Calculations on Ru diffusion via vacancies in tantalum carbide (No. 225) (substitutional on the Ta site, paired with V_Ta) with PBEsol on r²SCAN geometries (remark: not checked against measurements; activation energies built on it missed their lab check) yield a migration energy for three-dimensional diffusion of 4.95 eV and a highest saddle-point energy for solute jumps, relative to the most stable solute–vacancy pair of 3.27 eV.